Calculated properties

a-GaZnO (Ga:Zn = 2:1), Ga atom (bonded to 4 O; 3.62 Å from the defect) at an O vacancy holding two H (charge +2; as one H on metal and a hydroxyl; the missing O was bonded to 2 Ga and 2 Zn; nearest metals Ga at 1.7 Å, Ga at 2.3 Å, Zn at 2.4 Å, Zn at 2.5 Å and Ga at 3.5 Å)
functional: r2SCAN
remark: not checked against measurements; a learned potential made the glass; without the cell's charged background, about 0.2 eV higher per unit of positive charge; with the core hole its sign may differ
initial-state ΔBE(Ga 1s) vs. the Ga mean in the defect-free film: 0.01 eV
defect-induced initial-state shift in the Ga 1s binding energy of the same atom: 0.16 eV

a-GaZnO (Ga:Zn = 1:2), Ga atom (bonded to 4 O; 3.62 Å from the defect) at interstitial H (charge -1; as a hydroxyl; nearest metals Zn at 2.4 Å, Zn at 2.5 Å, Ga at 2.6 Å, Zn at 2.7 Å and Ga at 3.2 Å)
functional: r2SCAN
remark: not checked against measurements; a learned potential made the glass; the structure isn't a minimum in HSE06; metals trap two of the electrons, and in HSE06 such forms are almost never as stable as charge +1; includes a lasting rearrangement of the glass; without the cell's charged background, about 0.2 eV higher per unit of positive charge; with the core hole its sign may differ
initial-state ΔBE(Ga 1s) vs. the Ga mean in the defect-free film: -0.40 eV
defect-induced initial-state shift in the Ga 1s binding energy of the same atom: 0.21 eV

amorphous In-Ga oxide (In:Ga = 1:5), Ga atom (bonded to 5 O; 3.27 Å from the defect) at interstitial H (charge -1; as H on metal; nearest metals Ga at 1.6 Å, In at 2.3 Å, Ga at 3.0 Å, In at 3.1 Å and Ga at 3.2 Å)
functional: r2SCAN
remark: not checked against measurements; a learned potential made the glass; usually not the lowest form at this charge; without the cell's charged background, about 0.2 eV higher per unit of positive charge; with the core hole its sign may differ
initial-state ΔBE(Ga 1s) vs. the Ga mean in the defect-free film: -0.39 eV
defect-induced initial-state shift in the Ga 1s binding energy of the same atom: 0.10 eV

a-InGaO (In:Ga = 1:2), Ga atom (bonded to 4 O; to 5 O without the defect; 2.29 Å from the defect) at an O vacancy holding one H (charge -1; as H on metal; the missing O was bonded to 1 In and 3 Ga; nearest metals Ga at 1.4 Å, Ga at 2.0 Å, Ga at 2.3 Å, In at 3.1 Å and Ga at 3.3 Å)
functional: r2SCAN
remark: not checked against measurements; a learned potential made the glass; metals trap two of the electrons, and in HSE06 such forms are almost never as stable as charge +1; without the cell's charged background, about 0.2 eV higher per unit of positive charge; with the core hole its sign may differ
initial-state ΔBE(Ga 1s) vs. the Ga mean in the defect-free film: 0.24 eV
defect-induced initial-state shift in the Ga 1s binding energy of the same atom: 0.29 eV

a-GaZnO (Ga:Zn = 5:1), Ga atom (bonded to 4 O; 3.97 Å from the defect) at interstitial H (charge -1; as a hydroxyl; nearest metals Ga at 2.5 Å, Zn at 2.6 Å, Ga at 2.7 Å, Zn at 2.8 Å and Ga at 3.0 Å)
functional: r2SCAN
remark: not checked against measurements; a learned potential made the glass; metals trap two of the electrons; without the cell's charged background, about 0.2 eV higher per unit of positive charge; with the core hole its sign may differ
initial-state ΔBE(Ga 1s) vs. the Ga mean in the defect-free film: 0.45 eV
defect-induced initial-state shift in the Ga 1s binding energy of the same atom: 0.10 eV

a-InGaZnO (In:Ga:Zn = 1:2:1), Ga atom (neighbours O at 1.90, 1.91, 1.94 and 2.12 Å; H at 1.58 Å; nearest metal Zn at 2.90 Å; 1.58 Å from the defect) at an O vacancy with one H 3.5 Å away (charge -1; as H on metal; the missing O was bonded to 1 In and 2 Ga; the metals nearest to the vacant site are In at 1.5 Å, Ga at 1.7 Å, In at 2.6 Å, Ga at 2.9 Å and Ga at 3.2 Å)
functional: r2SCAN
remark: not checked against measurements; a learned potential made the glass; metals trap two of the electrons, and in HSE06 such forms are almost never as stable as charge +1; without the cell's charged background, about 0.2 eV higher per unit of positive charge; with the core hole its sign may differ
initial-state ΔBE(Ga 1s) vs. the Ga mean in the defect-free film: -0.52 eV
defect-induced initial-state shift in the Ga 1s binding energy of the same atom: -0.43 eV

amorphous In-Ga-Zn oxide (In:Ga:Zn = 1:3:6), Ga atom (bonded to 4 O; 2.56 Å from the defect) at interstitial H (charge +1; as a hydroxyl; nearest metals Zn at 2.3 Å, Ga at 2.5 Å, Ga at 2.6 Å, Zn at 2.7 Å and Ga at 3.1 Å)
functional: r2SCAN
remark: not checked against measurements; a learned potential made the glass; without the cell's charged background, about 0.2 eV higher per unit of positive charge; with the core hole its sign may differ
initial-state ΔBE(Ga 1s) vs. the Ga mean in the defect-free film: 0.33 eV
defect-induced initial-state shift in the Ga 1s binding energy of the same atom: 0.04 eV

a-GaZnO (Ga:Zn = 1:5), Ga atom (bonded to 4 O; 3.50 Å from the defect) at interstitial H (charge -1; as H on metal; nearest metals Zn at 1.6 Å, Zn at 1.8 Å, Zn at 3.1 Å, Zn at 3.2 Å and Ga at 3.3 Å)
functional: r2SCAN
remark: not checked against measurements; a learned potential made the glass; usually not the lowest form at this charge; without the cell's charged background, about 0.2 eV higher per unit of positive charge; with the core hole its sign may differ
initial-state ΔBE(Ga 1s) vs. the Ga mean in the defect-free film: 0.20 eV
defect-induced initial-state shift in the Ga 1s binding energy of the same atom: 0.03 eV

Ga2O3 with an amorphous structure, Ga atom (bonded to 4 O; to 5 O without the defect; 2.08 Å from the defect) at an O vacancy (charge +2; the missing O was bonded to 4 Ga; nearest metals Ga at 2.1 Å, Ga at 2.1 Å, Ga at 2.3 Å, Ga at 2.4 Å and Ga at 3.1 Å)
functional: r2SCAN
remark: not checked against measurements; a learned potential made the glass; without the cell's charged background, about 0.2 eV higher per unit of positive charge; with the core hole its sign may differ
initial-state ΔBE(Ga 1s) vs. the Ga mean in the defect-free film: 0.51 eV
defect-induced initial-state shift in the Ga 1s binding energy of the same atom: 0.68 eV

a-GaZnO (Ga:Zn = 1:1), Ga atom (bonded to 4 O; 3.40 Å from the defect) at interstitial H (charge -1; as H on metal; nearest metals Zn at 1.6 Å, Zn at 1.8 Å, Ga at 3.1 Å, Ga at 3.1 Å and Zn at 3.3 Å)
functional: r2SCAN
remark: not checked against measurements; a learned potential made the glass; usually not the lowest form at this charge; without the cell's charged background, about 0.2 eV higher per unit of positive charge; with the core hole its sign may differ
initial-state ΔBE(Ga 1s) vs. the Ga mean in the defect-free film: -0.40 eV
defect-induced initial-state shift in the Ga 1s binding energy of the same atom: -0.08 eV

amorphous In-Ga-Zn oxide (In:Ga:Zn = 2:3:1), Ga atom (bonded to 5 O; 3.27 Å from the defect) at interstitial H (charge -1; as a hydroxyl; nearest metals Zn at 2.4 Å, Zn at 2.5 Å, In at 2.6 Å, Ga at 2.9 Å and Ga at 3.3 Å)
functional: r2SCAN
remark: not checked against measurements; a learned potential made the glass; metals trap two of the electrons, and in HSE06 such forms are almost never as stable as charge +1; includes a lasting rearrangement of the glass; without the cell's charged background, about 0.2 eV higher per unit of positive charge; with the core hole its sign may differ
initial-state ΔBE(Ga 1s) vs. the Ga mean in the defect-free film: -0.56 eV
defect-induced initial-state shift in the Ga 1s binding energy of the same atom: -0.10 eV

a-InGaZnO (In:Ga:Zn = 1:4:1), Ga atom (bonded to 5 O; 3.85 Å from the defect) at an O vacancy (charge 0; the missing O was bonded to 1 In, 1 Ga and 2 Zn; nearest metals Zn at 1.7 Å, In at 1.7 Å, Zn at 1.8 Å, Ga at 2.4 Å and Ga at 3.6 Å)
functional: r2SCAN
remark: not checked against measurements; a learned potential made the glass; with the core hole its sign may differ
initial-state ΔBE(Ga 1s) vs. the Ga mean in the defect-free film: 0.08 eV
defect-induced initial-state shift in the Ga 1s binding energy of the same atom: 0.21 eV